Ge1 Mg2 O6 Ti1 in R3, no. 146 / DFT (LDA) / unit-cell edge length a: 4.973 angstrom / unit cell dimension c: 13.61 angstrom
ordered Sn0.5Ge0.5Se in Pmc21, no. 26 / rev-vdW-DF2 / unit-cell edge length a: 4.030 angstrom / unit cell dimension b: 4.447 angstrom / unit cell dimension c: 11.30 angstrom / mass density: 5.729 g/cm3 / ⟨d_NN⟩: 2.637 angstrom / mean spacing of neighbouring layers: 5.649 angstrom
B1 In5 N4 P2 in P3m1, no. 156, tin at the indium position (site 1 of 5), substitution level 1/15 / DFT-PBEsol / unit-cell edge length a: 3.547 angstrom / unit cell dimension c: 17.97 angstrom / mean distance between the dopant and its 3 nearest neighbours: 2.121 angstrom / per-atom volume change ΔV/V_0: 0.663 %
Al6 As1 in R-3m, no. 166, germanium at the aluminum position (next to 5 Al and 1 As), x_Ge = 8.33% / DFT-r2SCAN / unit-cell edge length a: 8.172 angstrom / unit cell dimension c: 18.19 angstrom / mean distance between the dopant and its 6 nearest neighbours: 2.610 angstrom / per-atom volume change ΔV/V_0: 0.882 %
Fe1 Nb1 Se4 in P-6m2, no. 187, nickel at the iron position, substitution level 1/4 / rev-vdW-DF2 / unit-cell edge length a: 3.412 angstrom / unit cell dimension c: 12.08 angstrom / mean distance between the dopant and its 6 nearest neighbours: 2.423 angstrom / per-atom volume change ΔV/V_0: 0.148 %
Al1 B2 N2 P1 in Cm, no. 8 / r2SCAN+D3(BJ) / unit-cell edge length a: 10.89 angstrom / unit cell dimension b: 2.898 angstrom / unit cell dimension c: 4.901 angstrom / conventional unit cell angle β: 95.49 degrees
Al3PAs2 in Cm / DFT-r2SCAN / unit-cell edge length a: 17.26 angstrom / unit cell dimension b: 3.967 angstrom / unit cell dimension c: 7.935 angstrom / mass density: 3.288 g/cm3 / ⟨d_NN⟩: 2.408 angstrom / conventional unit cell angle β: 103.3 degrees
ordered Ta0.5Nb0.5N in P-6m2, no. 187 / DFT (LDA) / unit-cell edge length a: 2.917 angstrom / unit cell dimension c: 5.701 angstrom / mass density: 11.93 g/cm3 / ⟨d_NN⟩: 2.204 angstrom / closest atom–atom distance: 2.202 angstrom